Within B3LYP, AgGaS2 (P3m1) is found to have a theoretical smallest direct gap of 2.155 eV. Measurements on AgGaS2 (I-42d) find a band gap of 2.73 eV.

RaMgPH (No. 156) was studied in DD-RSH-CAM, where its theoretical smallest direct gap equals 3.132 eV.